We ran DFT-r2SCAN on H_i in amorphous InGaZnO4 with a low mass density of 5.53 g/cm³ (defect charge +1, OH group bound through O to two Ga (1.98, 2.26 Å) and one Zn (2.04 Å), next-nearest O at 2.46 Å from H) (remark: a learned potential made the glass; this method's wavenumbers just missed their lab check) and found that its harmonic O-H stretch wavenumber is 3728 cm-1, its O-H bond length is 0.967 Å and its Bader charge of H is 0.59 e.
We ran DFT-r2SCAN on hydrogen interstitial (H_i) in a-In-Ga-Zn-O with In:Ga:Zn = 1:3:2 (q = +1, O–H group with O–Ga = 1.93, 1.94 Å, O–Zn = 2.15 Å, H···O = 1.55 Å to the next O) (remark: a learned potential made the glass; this method's wavenumbers just missed their lab check) and found that its harmonic O-H stretch wavenumber is 2864 cm-1, its O-H bond length is 1.006 Å and its Bader charge of H is 0.62 e.
We ran DFT-r2SCAN on hydrogen interstitial (H_i) in a-In-Ga-Zn-O with In:Ga:Zn = 5:1:3 (q = -1, H attached to an O that binds In at 2.13 Å, 2.15 Å and 2.31 Å, with the second-nearest O 1.65 Å from H) (remark: a learned potential made the glass; this method's wavenumbers just missed their lab check) and found that its harmonic O-H stretch wavenumber is 3144 cm-1, its O-H bond length is 0.992 Å and its Bader charge of H is 0.62 e.
We ran DFT-r2SCAN on H_i defect in amorphous In-Zn oxide, cation ratio In:Zn = 1:3 (defect charge -1, OH group bound through O to two Zn (1.99, 2.42 Å) and one In (2.22 Å), next-nearest O at 1.75 Å from H) (remark: a learned potential made the glass; this method's wavenumbers just missed their lab check) and found that its harmonic O-H stretch wavenumber is 3433 cm-1, its O-H bond length is 0.978 Å and its Bader charge of H is 0.59 e.
When H_i defect in amorphous Ga-Zn oxide, cation ratio Ga:Zn = 1:2 (hydroxyl form, q = -1, O bound to Ga/Zn at 1.85/1.97 Å, next-closest O to H 1.58 Å away) is calculated with DFT-r2SCAN (remark: a learned potential made the glass; this method's wavenumbers just missed their lab check), the harmonic O-H stretch wavenumber is 2797 cm-1, the O-H bond length is 1.010 Å and the Bader charge of H is 0.63 e.
When hydrogen interstitial (H_i) in a-In-Ga-Zn-O with In:Ga:Zn = 5:1:6 (q = +1, O–H group with O–Zn = 2.03 Å, O–In = 2.25, 2.33 Å, H···O = 2.41 Å to the next O) is calculated with DFT-r2SCAN (remark: a learned potential made the glass; this method's wavenumbers just missed their lab check), the harmonic O-H stretch wavenumber is 3648 cm-1, the O-H bond length is 0.971 Å and the Bader charge of H is 0.57 e.
When interstitial H in amorphous Ga-Zn oxide (Ga:Zn = 1:1) (charge -1, as a hydroxyl whose O is bonded to Ga at 1.90 Å, Zn at 1.96 Å, with the next O 1.51 Å from H) is calculated with DFT-r2SCAN (remark: a learned potential made the glass; this method's wavenumbers just missed their lab check), the harmonic O-H stretch wavenumber is 2870 cm-1, the O-H bond length is 1.008 Å and the Bader charge of H is 0.61 e.
When H_i defect in amorphous Ga-Zn oxide, cation ratio Ga:Zn = 5:1 (hydroxyl form, q = -1, O bound to Zn/Ga at 1.95/1.96 Å, next-closest O to H 2.3 Å away) is calculated with DFT-r2SCAN (remark: a learned potential made the glass; this method's wavenumbers just missed their lab check), the harmonic O-H stretch wavenumber is 3667 cm-1, the O-H bond length is 0.969 Å and the Bader charge of H is 0.58 e.
When H_i defect in amorphous In-Ga oxide, cation ratio In:Ga = 1:2 (charge +1, hydroxyl O bonded to Ga at 1.88 and 1.91 Å, next O at 1.8 Å from H) is calculated with DFT-r2SCAN (remark: a learned potential made the glass; this method's wavenumbers just missed their lab check), the harmonic O-H stretch wavenumber is 3341 cm-1, the O-H bond length is 0.984 Å and the Bader charge of H is 0.65 e.
We ran DFT-r2SCAN on H_i defect in amorphous In-Ga oxide, cation ratio In:Ga = 1:5 (charge -1, hydroxyl O bonded to Ga at 1.85 and 1.97 Å, next O at 1.52 Å from H) (remark: a learned potential made the glass; this method's wavenumbers just missed their lab check) and found that its harmonic O-H stretch wavenumber is 2665 cm-1, its O-H bond length is 1.019 Å and its Bader charge of H is 0.65 e.
We ran DFT-r2SCAN on interstitial H in amorphous In2O3 (charge +1, as a hydroxyl whose O is bonded to In at 2.18 Å, In at 2.20 Å, In at 2.25 Å, with the next O 2.46 Å from H) (remark: a learned potential made the glass; this method's wavenumbers just missed their lab check) and found that its harmonic O-H stretch wavenumber is 3652 cm-1, its O-H bond length is 0.972 Å and its Bader charge of H is 0.59 e.
We ran DFT-r2SCAN on interstitial H in amorphous In-Zn oxide (In:Zn = 5:1) (charge -1, as a hydroxyl whose O is bonded to In at 2.24 Å, In at 2.30 Å, In at 2.32 Å, with the next O 2.41 Å from H) (remark: a learned potential made the glass; this method's wavenumbers just missed their lab check) and found that its harmonic O-H stretch wavenumber is 3611 cm-1, its O-H bond length is 0.973 Å and its Bader charge of H is 0.59 e.
When interstitial H in amorphous In-Ga oxide (In:Ga = 2:1) (charge -1, as a hydroxyl whose O is bonded to Ga at 1.98 Å, In at 2.28 Å, In at 2.30 Å, with the next O 1.62 Å from H) is calculated with DFT-r2SCAN (remark: a learned potential made the glass; this method's wavenumbers just missed their lab check), the harmonic O-H stretch wavenumber is 2878 cm-1, the O-H bond length is 1.009 Å and the Bader charge of H is 0.63 e.
We ran DFT-r2SCAN on interstitial H in amorphous In-Ga-Zn oxide (In:Ga:Zn = 4:2:3) (charge +1, as a hydroxyl whose O is bonded to Zn at 2.02 Å, In at 2.21 Å, Zn at 2.26 Å, with the next O 2.37 Å from H) (remark: a learned potential made the glass; this method's wavenumbers just missed their lab check) and found that its harmonic O-H stretch wavenumber is 3670 cm-1, its O-H bond length is 0.970 Å and its Bader charge of H is 0.60 e.
We ran DFT-r2SCAN on H_i defect in amorphous Ga-Zn oxide, cation ratio Ga:Zn = 2:1 (hydroxyl form, q = +1, O bound to Zn/Ga at 1.91/2.03 Å, next-closest O to H 1.95 Å away) (remark: a learned potential made the glass; this method's wavenumbers just missed their lab check) and found that its harmonic O-H stretch wavenumber is 3558 cm-1, its O-H bond length is 0.974 Å and its Bader charge of H is 0.61 e.
When hydrogen interstitial (H_i) in a-In-Ga-Zn-O with In:Ga:Zn = 3:2:1 (charge +1, hydroxyl O bonded to In at 2.20 and 2.21 Å, next O at 1.71 Å from H) is calculated with DFT-r2SCAN (remark: a learned potential made the glass; this method's wavenumbers just missed their lab check), the harmonic O-H stretch wavenumber is 3031 cm-1, the O-H bond length is 1.002 Å and the Bader charge of H is 0.61 e.
When hydrogen interstitial (H_i) in a-In-Ga-Zn-O with In:Ga:Zn = 4:1:1 (hydroxyl form, q = +1, O bound to Zn/In at 1.99/2.11 Å, next-closest O to H 1.64 Å away) is calculated with DFT-r2SCAN (remark: a learned potential made the glass; this method's wavenumbers just missed their lab check), the harmonic O-H stretch wavenumber is 2930 cm-1, the O-H bond length is 1.004 Å and the Bader charge of H is 0.63 e.
We ran DFT-r2SCAN on hydrogen interstitial (H_i) in a-In-Ga-Zn-O with In:Ga:Zn = 2:2:1 (defect charge -1, OH group bound through O to Zn, In and Ga at 2.10, 2.23 and 2.30 Å, respectively, next-nearest O at 2.11 Å from H) (remark: a learned potential made the glass; this method's wavenumbers just missed their lab check) and found that its harmonic O-H stretch wavenumber is 3663 cm-1, its O-H bond length is 0.970 Å and its Bader charge of H is 0.58 e.
We ran DFT-r2SCAN on hydrogen interstitial (H_i) in a-In-Ga-Zn-O with In:Ga:Zn = 2:1:1 (q = -1, O–H group with O–Ga = 1.95 Å, O–Zn = 2.08, 2.10 Å, H···O = 1.74 Å to the next O) (remark: a learned potential made the glass; this method's wavenumbers just missed their lab check) and found that its harmonic O-H stretch wavenumber is 3166 cm-1, its O-H bond length is 0.992 Å and its Bader charge of H is 0.60 e.
When hydrogen interstitial (H_i) in a-In-Ga-Zn-O with In:Ga:Zn = 1:1:2 (q = -1, O–H group with O–Zn = 1.99, 2.19 Å, O–In = 2.28 Å, H···O = 2.38 Å to the next O) is calculated with DFT-r2SCAN (remark: a learned potential made the glass; this method's wavenumbers just missed their lab check), the harmonic O-H stretch wavenumber is 3692 cm-1, the O-H bond length is 0.969 Å and the Bader charge of H is 0.58 e.
We ran DFT-r2SCAN on H_i defect in amorphous In-Zn oxide, cation ratio In:Zn = 2:1 (q = -1, O–H group with O–Zn = 1.98, 2.19 Å, O–In = 2.28 Å, H···O = 2.01 Å to the next O) (remark: a learned potential made the glass; this method's wavenumbers just missed their lab check) and found that its harmonic O-H stretch wavenumber is 3517 cm-1, its O-H bond length is 0.976 Å and its Bader charge of H is 0.60 e.
We ran DFT-r2SCAN on H_i defect in amorphous In-Zn oxide, cation ratio In:Zn = 1:1 (q = +1, O–H group with O–Zn = 1.99 Å, O–In = 2.15, 2.22 Å, H···O = 1.66 Å to the next O) (remark: a learned potential made the glass; this method's wavenumbers just missed their lab check) and found that its harmonic O-H stretch wavenumber is 3150 cm-1, its O-H bond length is 0.995 Å and its Bader charge of H is 0.62 e.
We ran DFT-r2SCAN on H_i defect in amorphous In-Sn oxide, cation ratio In:Sn = 9:1 (charge -1, hydroxyl O bonded to In at 2.15 and 2.16 Å, next O at 1.99 Å from H) (remark: a learned potential made the glass; this method's wavenumbers just missed their lab check) and found that its harmonic O-H stretch wavenumber is 3534 cm-1, its O-H bond length is 0.976 Å and its Bader charge of H is 0.60 e.
We ran DFT-r2SCAN on hydrogen interstitial (H_i) in a-In-Ga-Zn-O with In:Ga:Zn = 1:2:1 (q = +1, H attached to an O that binds Zn at 1.99 Å, 2.03 Å and 2.09 Å, with the second-nearest O 2.58 Å from H) (remark: a learned potential made the glass; this method's wavenumbers just missed their lab check) and found that its harmonic O-H stretch wavenumber is 3732 cm-1, its O-H bond length is 0.967 Å and its Bader charge of H is 0.58 e.
We ran DFT-r2SCAN on interstitial H in amorphous In-Ga-Zn oxide (In:Ga:Zn = 3:1:2) (charge +1, as a hydroxyl whose O is bonded to Zn at 1.97 Å, In at 2.31 Å, In at 2.34 Å, with the next O 1.67 Å from H) (remark: a learned potential made the glass; this method's wavenumbers just missed their lab check) and found that its harmonic O-H stretch wavenumber is 3055 cm-1, its O-H bond length is 0.998 Å and its Bader charge of H is 0.60 e.
We ran DFT-r2SCAN on hydrogen interstitial (H_i) in a-In-Ga-Zn-O with In:Ga:Zn = 1:3:6 (hydroxyl form, q = -1, O bound to Zn/In at 1.96/2.12 Å, next-closest O to H 1.66 Å away) (remark: a learned potential made the glass; this method's wavenumbers just missed their lab check) and found that its harmonic O-H stretch wavenumber is 3268 cm-1, its O-H bond length is 0.984 Å and its Bader charge of H is 0.60 e.
We ran DFT-r2SCAN on interstitial H in amorphous In-Ga oxide (In:Ga = 3:1) (charge +1, as a hydroxyl whose O is bonded to In at 2.08 Å, In at 2.19 Å, with the next O 2.4 Å from H) (remark: a learned potential made the glass; this method's wavenumbers just missed their lab check) and found that its harmonic O-H stretch wavenumber is 3669 cm-1, its O-H bond length is 0.970 Å and its Bader charge of H is 0.58 e.
When interstitial H in amorphous Ga2O3 (charge -1, as a hydroxyl whose O is bonded to Ga at 1.86 Å, Ga at 1.97 Å, with the next O 2.08 Å from H) is calculated with DFT-r2SCAN (remark: a learned potential made the glass; this method's wavenumbers just missed their lab check), the harmonic O-H stretch wavenumber is 3704 cm-1, the O-H bond length is 0.968 Å and the Bader charge of H is 0.61 e.